With HSE12s, we obtain for Cu₃Zr₂ in P4/nmm an electronic DOS in a window of about ±0.2 eV centered on the Fermi energy of 0.441 states/eV per atom.
With r²SCAN+D3(BJ), we obtain for MoNb₂S₅Se in Cm an electronic DOS in a window of about ±0.2 eV centered on the Fermi energy of 0.292 states/eV per atom.
Calculations on VNbB₈ in C2/m (at p = 12 GPa) with HISS yield an electronic DOS in a window of about ±0.2 eV centered on the Fermi energy of 0.233 states/eV per atom.
With HSE06, we obtain for InCu₄Ca in F-43m ([001] axis strained by +1.5%, remaining dimensions unchanged) an electronic DOS in a window of about ±0.2 eV centered on the Fermi energy of 0.394 states/eV per atom, a strain energy per atom of 1.326 meV/atom and a uniaxial stress (+ tensile, − compressive) of 1.727 GPa.